* Ca$_{2}$GeP$_{2}$ (Cmc2$_{1}$, no. 36): DFT (r2SCAN) (remark: elastically unstable) mass per unit volume 3.17 g/cm³
* Co$_{6}$ScSi$_{4}$ (P$\bar{6}$m2, no. 187): DFT (r2SCAN) mass per unit volume 6.58 g/cm³
* AlLa$_{3}$O (Cmcm, no. 63): r2SCAN+rVV10 mass per unit volume 5.97 g/cm³
* Ca$_{2}$O$_{6}$RhZr (P2$_{1}$/c, no. 14): DFT (r2SCAN) mass per unit volume 5.09 g/cm³